Calculated properties

Formula, Case, Theory, Remark, Result
surface step CCHCHCCCHO* + O* → CCHCHCCCO* + OH* on the (111) face of molybdenum, -, harmonic transition-state theory on optB88-vdW//rev-vdW-DF2, the same calculation in rev-vdW-DF2 missed its lab check on barriers, "base-10 logarithm of the per-site forward rate constant in s⁻¹ at 200 °C and unit coverages -0.6; base-10 logarithm of the per-site forward rate constant in s⁻¹ at 300 °C and unit coverages 1.9; base-10 logarithm of the per-site forward rate constant in s⁻¹ at 400 °C and unit coverages 3.6; log10(k_rev/s⁻¹) at 300 °C, per site at unit coverages 4.7"
reaction Ru(C6H6)(chd)* → Ru(cyclo[CCHCHCHCHCH])(chd)* + H* on Ru(0001) precovered with 3.8 NH per nm², "1.59 nm² cell, chd: 1,3-cyclohexadiene", harmonic transition-state theory on RPBE//rev-vdW-DF2, "may be too fast, as any rise to the separated fragments isn't counted; the reactant is unbound in this method, so this means little", log₁₀ of the forward rate constant kf (s⁻¹) at 200 °C 9.2; log₁₀ of the forward rate constant kf (s⁻¹) at 300 °C 9.9; log₁₀ of the forward rate constant kf (s⁻¹) at 400 °C 10.4
breakdown of CCCCC already adsorbed on rhodium (111) into CCC* and C2*, -, harmonic transition-state theory on optB88-vdW//rev-vdW-DF2, the same calculation in rev-vdW-DF2 missed its lab check on barriers, "log₁₀ of the forward rate constant kf (s⁻¹) at 200 °C -3.9; log₁₀ of the forward rate constant kf (s⁻¹) at 300 °C -1.0; log₁₀ of the forward rate constant kf (s⁻¹) at 400 °C 1.0; log10(k_rev/s⁻¹) at 300 °C, per site at unit coverages 1.5"
elementary step AlHF* + * → AlH* + F* on Ir(111), -, harmonic transition-state theory on RPBE//rev-vdW-DF2, a bond is so stretched that an adsorbate may be little more than its pieces, log₁₀ of the forward rate constant kf (s⁻¹) at 200 °C -15.1; log₁₀ of the forward rate constant kf (s⁻¹) at 300 °C -10.3; log₁₀ of the forward rate constant kf (s⁻¹) at 400 °C -6.9
CHCHCCH* → CHCHCC* + H* on Co/Si-terminated CoSi2(110), -, harmonic transition-state theory on r2SCAN+rVV10//rev-vdW-DF2, the same calculation in rev-vdW-DF2 missed its lab check on barriers, "log₁₀ of the forward rate constant kf (s⁻¹) at 200 °C -4.1; log₁₀ of the forward rate constant kf (s⁻¹) at 300 °C -1.0; log₁₀ of the forward rate constant kf (s⁻¹) at 400 °C 1.2; log10(k_rev/s⁻¹) at 300 °C, per site at unit coverages 5.9"